r2SCAN+D4 predicts that C18H10Cl2O2S2 (space group P-1) (at 0.5 GPa) (remark: doubtful) has a hole effective mass (harmonic mean over directions) of 5.176 m₀. mTASK gives NbTaSr2N2O4 (space group P4cc) (at 7.5 GPa) (remark: doubtful) a hole effective mass (harmonic mean over directions) of 0.453 m₀. DFT (PBEsol) predicts that AlAgMgTe3 (space group Cm) (remark: doubtful) has a hole effective mass (harmonic mean over directions) of 0.604 m₀. r2SCAN+D3(BJ) predicts that C18H16S2 (space group P21/c) (remark: doubtful) has a hole effective mass (harmonic mean over directions) of 2.759 m₀.